First-principles data

1. SrMg3PbN4 (P-1), P1 atomic arrangement with 27% mixed pairs: PET-MAD-S 1.6+D3(BJ) (machine-learned potential) (remark: doubtful: a label or description may not fit the structure that was computed) energy per atom referenced to the Cm-ordered phase with 46% unlike pairs -7.963 meV atom⁻¹
2. Mg2CuInSe4 (P1), Cm atomic arrangement with 54% mixed pairs: DFT (PBEsol) energy per atom referenced to the Cm-ordered phase with 46% unlike pairs 14.51 meV atom⁻¹